DFT results

According to r2SCAN meta-GGA, interstitial H near the interface of SiO2 on the polar faces of 4H-SiC (0.6 Å into the amorphous SiO2 from interface 1, the Si face, (0001), of 4H-SiC against SiO2, bonded to 1 Si at charge +1, bonded to 1 Si at charge -1) (remark: one site in one model; the same calculation in HSE06 missed its lab check) has a +1/0 trap level above the valence band edge of 4H-SiC of 0.85 eV and a 0/-1 trap level above the valence band edge of 4H-SiC of 1.87 eV.